Calculated properties

* uncovered (0001) face of ruthenium, surface Ru atom (bonded to 9 Ru, and to Si of the adsorbate; level with the adsorbate-free surface's top heavy atom; one of 2 alike) beside reacted SiH2 (split into SiH (on Ru) and H (on Ru)), 0.99 nm⁻² coverage: r²SCAN ΔSCF on r²SCAN+rVV10 geometries (remark: its lab check passed, but had no case like this; other products may be lower) core-level Ru 3d5/2 binding energy (from the Fermi level, calibrated to one measured line) 279.60 eV, core-level Ru 3d5/2 binding-energy shift (relative to the substrate's own line) -0.40 eV, initial-state part of the Ru 3d5/2 shift (relative to the substrate's own line) -0.38 eV, final-state (screening) part of the Ru 3d5/2 shift (relative to the substrate's own line) -0.02 eV
* clean RuAl(110), surface Ru atom (bonded to 6 Al and 4 Ru, and to Si and Cl of the adsorbate; 0.2 Å above the adsorbate-free surface's top heavy atom; one of 2 alike) beside reacted SiMe2Cl2 (split into C2H6Si (on Ru) and 2 × Cl (on Al and Ru)), 1.00 nm⁻² coverage: PBEsol ΔSCF on r²SCAN+rVV10 geometries (remark: its lab check passed, but had no case like this; its calibration, in a metal, may not carry over; other products may be lower) core-level Ru 3d5/2 binding energy (from the Fermi level, calibrated to one measured line) 278.95 eV